Computed values

According to PBEsol, Mg2Cu (P6222) has a unit-cell parameter a of 5.218 Å, a length of lattice vector c of 13.46 Å, a volumetric mass density of 3.520 g/cm³ and a nearest-neighbor distance averaged over all atoms of 2.673 Å.
At the PBE level, Sc5In2N7 (C2/m) (ordering with C2/m symmetry, 38% of pairs unlike) shows a unit-cell parameter a of 10.65 Å, a lattice parameter b of 3.242 Å, a length of lattice vector c of 9.713 Å, a volumetric mass density of 5.496 g/cm³, a nearest-neighbor distance averaged over all atoms of 2.238 Å and a conventional-cell β of 95.70 degrees.
At the PBE level, a sheet of FeCl3 (remark: not the ground state) shows a conduction band minimum below the vacuum level of 6.78 eV.
According to PW91, a 2D sheet of Bi2InSbTe6 (remark: doubtful) has an ionization potential (IP) of 5.25 eV.
According to PET-MAD-S 1.6 (machine-learned potential), Cs2GeF6 (Fm-3m) has a polycrystalline shear modulus in the Voigt-Reuss-Hill approximation of 9.56 GPa, an E_Hill of 24.47 GPa, an elastic constant C11 of 30.67 GPa, an elastic constant C12 of 12.45 GPa, an elastic constant C44 of 9.87 GPa and a ν (Hill average) of 0.280.
At the GFN1-xTB (tight binding) level, GeSi2 (Imm2) (2 GPa) (remark: without LO-TO splitting) shows a highest Γ-point phonon frequency of 454 cm-1.
At the PBE level, Ag3Pd3Sn2 (Pmm2) (using the Ag3Cu3Sn2 cell parameters) shows a mean density of states in a window of roughly ±0.2 eV centred on EF of 0.387 states/eV per atom.
According to PBE+D3(BJ), PbHgSeTe (P63mc) (biaxially strained by +2.4% in the (0001) plane, cell otherwise fixed) has a nearest-neighbor distance averaged over all atoms of 2.833 Å, a min. Se–1NN distance of 2.617 Å and a longest Se–neighbour distance in the first coordination sphere of 2.617 Å.